According to r²SCAN, carbon-site phosphorus (P$_{C}$) in wurtzite SiC (1/24 substitution) has a length of lattice vector a of 3.097 angstrom, a cell length c of 5.095 angstrom, an average nearest-neighbor distance at the 4-coordinate dopant site of 2.158 angstrom and a volume change per atom of 2.400 %.
At the r²SCAN level, orthorhombic TaWMo$_{2}$P$_{4}$ (No. 38) shows a length of lattice vector a of 3.247 angstrom, a lattice parameter b of 6.434 angstrom and a cell length c of 11.32 angstrom.
According to PBE, nitrogen-site silicon (Si$_{N}$) (site 3 of 4) in triclinic Ga$_{3}$Al$_{3}$N$_{4}$As$_{2}$ (No. 1) (1/8 substitution) has a length of lattice vector a of 3.506 angstrom, a lattice parameter b of 5.939 angstrom and a volume change per atom of 5.498 %.
At the rev-vdW-DF2 level, sulfur-site arsenic (As$_{S}$) (3-fold site) in rhombohedral Sb$_{2}$S$_{3}$ (No. 166) (1/21 substitution) shows a length of lattice vector a of 3.913 angstrom, a cell length c of 27.37 angstrom, an average nearest-neighbor distance at the 3-coordinate dopant site of 2.767 angstrom and a volume change per atom of -0.442 %.
According to PBE, rhombohedral Al$_{5}$PAs$_{4}$ (No. 160) has a length of lattice vector a of 4.023 angstrom and a cell length c of 49.23 angstrom.
At the PBE+D3(BJ) level, gamma-InSe shows a length of lattice vector a of 4.021 angstrom and a cell length c of 24.97 angstrom. When InSe (R3m) is measured, a = 4, c = 24.946 Å (γ-3R, single crystal).
According to LDA, orthorhombic ZrGeO$_{4}$ (No. 22) (at a (110) biaxial strain of +1.5%, indices referred to the ordered structure's axes) has a length of lattice vector a of 5.243 angstrom, a lattice parameter b of 5.437 angstrom and a cell length c of 10.35 angstrom.
At the PBEsol level, Sn substituting for Ga in In3GaN4 (P3m1) (1 in 4) shows a length of lattice vector a of 3.474 angstrom, a cell length c of 11.31 angstrom, an average nearest-neighbor distance at the 4-coordinate dopant site of 2.140 angstrom and a volume change per atom of 2.143 %.